The As_O defect in baddeleyite-type HfO2 (on the O site with 3 Hf neighbours at a mean 2.08 Å, net spin 0 μB at charge +1 and 1 μB at charge 0) was studied in DD-r²SCAN (remark: it has rearranged away from the named sites; a lower electronic state was found; one charge is never the lowest (negative U); such values missed their lab check), where its emission FWHM at 0 K for electron capture in charge state +1 equals 0.51 eV.

Within r2SCAN meta-GGA, the (Si_N–v_N) defect complex in beta-Si3N4 (on the N site with 3 Si neighbours at a mean 1.74 Å and the N site with 3 Si neighbours at a mean 1.74 Å, net spin 0 μB at charge 0 and 1 μB at charge -1, in a metastable form at charge 0) (remark: one charge is never the lowest (negative U); such values missed their lab check) is found to have an emission FWHM at 0 K for electron capture in charge state 0 of 0.49 eV and a luminescence band width at 0 K for capture of a hole by the defect with charge -1 of 0.47 eV.

The Mg_i defect in diamond cubic Si (net spin 0 μB at charge +2 and 1 μB at charge +1) was studied in DD-r²SCAN (remark: depends on the cell's size; such values missed their lab check), where its emission FWHM at 0 K for electron capture in charge state +2 equals 0.03 eV and its luminescence band width at 0 K for capture of a hole by the defect with charge +1 equals 0.03 eV.

The Ta_Si defect in 4H-SiC in P63mc (on the quasi-cubic site of Si, net spin 1 μB at charge 0 and 2 μB at charge -1) was studied in HSE06 hybrid DFT (remark: such values missed their lab check), where its luminescence band width at 0 K for capture of a hole by the defect with charge -1 equals 0.31 eV.

A vacancy of O next to a vacancy of Si in α-quartz SiO2 in P3221 (net spin 0 μB at charge +2 and 1 μB at charge +1, in a metastable form at charge +1) was studied in HISS (remark: one charge is never the lowest (negative U); such values missed their lab check), where its emission FWHM at 0 K for electron capture in charge state +2 equals 0.78 eV and its luminescence band width at 0 K for capture of a hole by the defect with charge +1 equals 0.74 eV.

The N_Ga defect in alpha-GaN (net spin 1 μB at charge -1 and 2 μB at charge -2) was studied in DD-r²SCAN (remark: the spin is unsure; such values missed their lab check), where its luminescence band width at 0 K for capture of a hole by the defect with charge -2 equals 0.43 eV.